Calculated properties

We ran r2SCAN ΔSCF on HSE06 geometries on a Si atom (bonded to 4 N at 1.79 to 1.88 Å and 1 Si at 2.40 Å; bonded to the added Si; 6.2 Å into the amorphous Si3N4 from the other interface) at interstitial Si (charge 0; 6.6 Å into the amorphous Si3N4 from the interface) in a stack of SiO2 on Si3N4 (remark: atoms' shifts narrowly missed their lab check; one small model of the interface; includes a wider rearrangement of the stack; a bond of the stack has broken; the frozen core made Si's shifts 12% too large in test molecules) and found that its Si 2p XPS peak shift toward higher binding energy from the average position inside the amorphous Si3N4 before the defect is introduced is -0.79 eV.

When Hf0.5Zr0.5O2 in the polar orthorhombic phase (space group Pca2_1, No. 29) with uncompensated V_O on 3.12% of O sites (epitaxially strained to the (001) plane of the polar phase at -2% biaxial strain, in its own lowest-energy orientation, single Hf16Zr16O62 SQS) is calculated with r2SCAN+rVV10 (remark: not checked against measurements), the energy relative to the polar orthorhombic Pca2_1 film is -20.5 meV per formula unit.

When the Ca_Ba defect in tetragonal barium titanium oxide is calculated with HSE06 (remark: the perfect host is probably unstable at 0 K), the lowest stable defect charge state is 0.00 e.

We ran PBEsol ΔSCF on r2SCAN+rVV10 geometries on a surface P atom (bonded to 3 In, and to O of the adsorbate; 0.2 Å below the adsorbate-free surface's top heavy atom) beside reacted H2O2 (split into O (on P) and H2O (on In)) on clean (110) surface of InP (adsorbed at an areal density of 0.68/nm²) (remark: its lab check passed, but had no case like this; other products may be lower) and found that its binding energy E_b of the phosphorus 2p3/2 level with respect to the vacuum level of the surface without adsorbates (calibrated to one measured line) is 134.87 eV and its P 2p3/2 binding energy shift relative to the substrate peak is 1.36 eV.

We ran HSE06 on r2SCAN geometries on Mg-substituted 4H-SiC (P63mc, dopant concentration 7.6×10²⁰ cm⁻³, 1.56% of Si positions) (ordered neutral k-site dopants, 4 C neighbors, undoped-host lattice (r2SCAN), site sym. 3m, w/o SOC) (remark: not checked against measurements; another form is close in energy, and other methods may prefer it) and found that its calculated mean energy of the second-lowest minority-spin in-gap impurity band relative to the VBM is 0.78 eV, its calculated onset of the second-lowest minority-spin impurity band within the bandgap above E_VBM is 0.64 eV, its calculated E_top − E_VBM of the second-lowest minority-spin impurity band in the gap is 0.91 eV, its filling of the second-lowest spin-minority impurity band within the gap is 3 %, its Mg share of the second-lowest minority-spin impurity band in the gap is 5 % and its share of the second-lowest minority-spin intragap impurity band carried by the host atoms adjacent to the Mg dopant is 44 %.

We ran HSE06 ΔSCF on a Si atom (bonded to 4 O at 1.61 to 1.62 Å; 2.6 Å from the defect's centre; 2.7 Å into the amorphous SiO2 from the Si/SiO2 interface at the channel's lower face) at an O vacancy (charge 0; 2.5 Å into the amorphous SiO2 from the Si/SiO2 interface at the channel's lower face) in a stack of HfO2/SiO2 (IL)/Si(001) (remark: atoms' shifts narrowly missed their lab check; one small model of the interface; atoms move off their sites; the frozen core made Si's shifts 12% too large in test molecules) and found that its XPS binding-energy shift of Si 2p from the same atom's defect-free value is -0.38 eV.

We ran r2SCAN ΔSCF on r2SCAN+rVV10 geometries on a C atom (bonded to 3 F and C; C-F 1.33 to 1.35 Å, C-C 1.55 Å) of intact adsorbed hexafluoroacetylacetone (enol) on adsorbate-free β-Ga2O3(010) (adsorbed at an areal density of 0.73/nm²) (remark: its lab check passed, but had no case like this; the surface is metastable, as it has a lower form; at best metastable, as a reacted form is lower; a bond of the surface opens) and found that its binding energy E_b of the carbon 1s level with respect to the vacuum level of the surface without adsorbates (calibrated to one measured line) is 297.79 eV.

When the recoil ejection of F from the surface of fluorinated α-Al2O3(0001) slab with 15.3 nm⁻² bridging F (kick 25° from the outward normal at a random open azimuth to the outermost F, which has 2 F-Al bonds to the surface, 1.37 nm² cell at 0 K, single trajectory after a 9.549 eV recoil) is calculated with r2SCAN molecular dynamics, the atomic-sphere magnetic moment of the F at t = 6.6 fs is 0.00 Bohr magnetons, the atomic-sphere magnetic moment of the F at t = 13.12 fs is 0.00 Bohr magnetons, the atomic-sphere magnetic moment of the F at t = 20.9 fs is 0.00 Bohr magnetons, the atomic-sphere magnetic moment of the F at t = 30.24 fs is 0.00 Bohr magnetons, the atomic-sphere magnetic moment of the F at t = 41.29 fs is 0.29 Bohr magnetons and the atomic-sphere magnetic moment of the F at t = 53.9 fs is 0.39 Bohr magnetons.